W3MoSe6S2 [No. 156], negative charge carriers (e⁻)
functional: r2SCAN+SOC
remark: The undoped crystal's own electrons and holes change the coefficient by 10 μV/K or more up to 10¹⁸ per cm³ at 600 K and up to 10¹⁹ at 900 K, and the second set's often at heavier doping and lower temperature too. Those values hang on the gap, and on giving electrons and holes the same relaxation time. r2SCAN usually makes a gap too narrow. HSE06 gives these bands a gap of 0.78 eV
Seebeck coefficient α for a doping density of 1e+18/cm³ at 900 K: -152 μV K⁻¹
Seebeck coefficient α for a doping density of 1e+19/cm³ at 900 K: -302 μV K⁻¹
Seebeck coefficient α for a doping density of 1e+20/cm³ at 900 K: -157 μV K⁻¹
Seebeck coefficient α for a doping density of 1e+21/cm³ at 900 K: -77 μV K⁻¹

BaAg2SiSe4 [No. 121], holes
functional: r2SCAN+SOC
remark: The undoped crystal's own electrons and holes change the coefficient by 10 μV/K or more up to 10¹⁸ per cm³ at 900 K, and the second set's often at heavier doping and lower temperature too. Those values hang on the gap, and on giving electrons and holes the same relaxation time. r2SCAN usually makes a gap too narrow. HSE06 gives these bands a gap of 1.21 eV
Seebeck coefficient α for a doping density of 1e+18/cm³ at 900 K: 404 μV K⁻¹
Seebeck coefficient α for a doping density of 1e+19/cm³ at 900 K: 341 μV K⁻¹
Seebeck coefficient α for a doping density of 1e+20/cm³ at 900 K: 164 μV K⁻¹
Seebeck coefficient α for a doping density of 1e+21/cm³ at 900 K: 79 μV K⁻¹

high-temperature hexagonal barium monoaluminate, holes
functional: r2SCAN+SOC
Seebeck coefficient α for a doping density of 1e+18/cm³ at 900 K: 835 μV K⁻¹
Seebeck coefficient α for a doping density of 1e+19/cm³ at 900 K: 637 μV K⁻¹
Seebeck coefficient α for a doping density of 1e+20/cm³ at 900 K: 438 μV K⁻¹
Seebeck coefficient α for a doping density of 1e+21/cm³ at 900 K: 237 μV K⁻¹

BaAu2S2 [No. 141], negative charge carriers (e⁻)
functional: r2SCAN+SOC
Seebeck coefficient α for a doping density of 1e+18/cm³ at 900 K: -614 μV K⁻¹
Seebeck coefficient α for a doping density of 1e+19/cm³ at 900 K: -417 μV K⁻¹
Seebeck coefficient α for a doping density of 1e+20/cm³ at 900 K: -226 μV K⁻¹
Seebeck coefficient α for a doping density of 1e+21/cm³ at 900 K: -81 μV K⁻¹

dicalcium aluminate [No. 69], holes
functional: HSE06+SOC
Seebeck coefficient α for a doping density of 1e+18/cm³ at 900 K: 683 μV K⁻¹
Seebeck coefficient α for a doping density of 1e+19/cm³ at 900 K: 484 μV K⁻¹
Seebeck coefficient α for a doping density of 1e+20/cm³ at 900 K: 286 μV K⁻¹
Seebeck coefficient α for a doping density of 1e+21/cm³ at 900 K: 101 μV K⁻¹

La2MgO4 [No. 139], holes
functional: HSE06+SOC
Seebeck coefficient α for a doping density of 1e+18/cm³ at 900 K: 814 μV K⁻¹
Seebeck coefficient α for a doping density of 1e+19/cm³ at 900 K: 616 μV K⁻¹
Seebeck coefficient α for a doping density of 1e+20/cm³ at 900 K: 419 μV K⁻¹
Seebeck coefficient α for a doping density of 1e+21/cm³ at 900 K: 229 μV K⁻¹

Tl3V5O14 [No. 157], negative charge carriers (e⁻)
functional: HSE06+SOC
Seebeck coefficient α for a doping density of 1e+18/cm³ at 900 K: -776 μV K⁻¹
Seebeck coefficient α for a doping density of 1e+19/cm³ at 900 K: -577 μV K⁻¹
Seebeck coefficient α for a doping density of 1e+20/cm³ at 900 K: -378 μV K⁻¹
Seebeck coefficient α for a doping density of 1e+21/cm³ at 900 K: -178 μV K⁻¹

Ba4As2S [I-42d], electrons
functional: HSE06+SOC
Seebeck coefficient α for a doping density of 1e+18/cm³ at 900 K: -647 μV K⁻¹
Seebeck coefficient α for a doping density of 1e+19/cm³ at 900 K: -450 μV K⁻¹
Seebeck coefficient α for a doping density of 1e+20/cm³ at 900 K: -258 μV K⁻¹
Seebeck coefficient α for a doping density of 1e+21/cm³ at 900 K: -103 μV K⁻¹

SrWON2 [No. 1], negative charge carriers (e⁻)
functional: r2SCAN+SOC
remark: The undoped crystal's own electrons and holes change the coefficient by 10 μV/K or more up to 10¹⁹ per cm³ at 900 K, and the second set's often at heavier doping and lower temperature too. Those values hang on the gap, and on giving electrons and holes the same relaxation time. r2SCAN usually makes a gap too narrow. HSE06 gives these bands a gap of 1.41 eV
Seebeck coefficient α for a doping density of 1e+18/cm³ at 900 K: -294 μV K⁻¹
Seebeck coefficient α for a doping density of 1e+19/cm³ at 900 K: -451 μV K⁻¹
Seebeck coefficient α for a doping density of 1e+20/cm³ at 900 K: -272 μV K⁻¹
Seebeck coefficient α for a doping density of 1e+21/cm³ at 900 K: -85 μV K⁻¹

ordered Mg0.25Hg0.75Te [No. 121], holes
functional: HSE06+SOC
Seebeck coefficient α for a doping density of 1e+18/cm³ at 900 K: 79 μV K⁻¹
Seebeck coefficient α for a doping density of 1e+19/cm³ at 900 K: 396 μV K⁻¹
Seebeck coefficient α for a doping density of 1e+20/cm³ at 900 K: 221 μV K⁻¹
Seebeck coefficient α for a doping density of 1e+21/cm³ at 900 K: 86 μV K⁻¹

indium disilicate [No. 227], holes
functional: HSE06+SOC
Seebeck coefficient α for a doping density of 1e+18/cm³ at 900 K: 848 μV K⁻¹
Seebeck coefficient α for a doping density of 1e+19/cm³ at 900 K: 650 μV K⁻¹
Seebeck coefficient α for a doping density of 1e+20/cm³ at 900 K: 451 μV K⁻¹
Seebeck coefficient α for a doping density of 1e+21/cm³ at 900 K: 251 μV K⁻¹

ZnV2O2F8 [No. 2], holes
functional: r2SCAN+SOC
remark: The holes are so heavy that they may hop rather than move in bands, which the calculation assumes
Seebeck coefficient α for a doping density of 1e+18/cm³ at 900 K: 866 μV K⁻¹
Seebeck coefficient α for a doping density of 1e+19/cm³ at 900 K: 667 μV K⁻¹
Seebeck coefficient α for a doping density of 1e+20/cm³ at 900 K: 469 μV K⁻¹
Seebeck coefficient α for a doping density of 1e+21/cm³ at 900 K: 271 μV K⁻¹

Ag2GeTe3 [Cc], holes
functional: HSE06+SOC
Seebeck coefficient α for a doping density of 1e+18/cm³ at 900 K: -47 μV K⁻¹
Seebeck coefficient α for a doping density of 1e+19/cm³ at 900 K: 210 μV K⁻¹
Seebeck coefficient α for a doping density of 1e+20/cm³ at 900 K: 225 μV K⁻¹
Seebeck coefficient α for a doping density of 1e+21/cm³ at 900 K: 84 μV K⁻¹

barium azide [No. 11], holes
functional: r2SCAN+SOC
remark: The holes are so heavy that they may hop rather than move in bands, which the calculation assumes
Seebeck coefficient α for a doping density of 1e+18/cm³ at 900 K: 849 μV K⁻¹
Seebeck coefficient α for a doping density of 1e+19/cm³ at 900 K: 651 μV K⁻¹
Seebeck coefficient α for a doping density of 1e+20/cm³ at 900 K: 453 μV K⁻¹
Seebeck coefficient α for a doping density of 1e+21/cm³ at 900 K: 258 μV K⁻¹

barium gallate [No. 40], holes
functional: HSE06+SOC
Seebeck coefficient α for a doping density of 1e+18/cm³ at 900 K: 839 μV K⁻¹
Seebeck coefficient α for a doping density of 1e+19/cm³ at 900 K: 641 μV K⁻¹
Seebeck coefficient α for a doping density of 1e+20/cm³ at 900 K: 443 μV K⁻¹
Seebeck coefficient α for a doping density of 1e+21/cm³ at 900 K: 247 μV K⁻¹

Sc3OsC4 [No. 12], negative charge carriers (e⁻)
functional: HSE06+SOC
Seebeck coefficient α for a doping density of 1e+18/cm³ at 900 K: 30 μV K⁻¹
Seebeck coefficient α for a doping density of 1e+19/cm³ at 900 K: 30 μV K⁻¹
Seebeck coefficient α for a doping density of 1e+20/cm³ at 900 K: 29 μV K⁻¹
Seebeck coefficient α for a doping density of 1e+21/cm³ at 900 K: 20 μV K⁻¹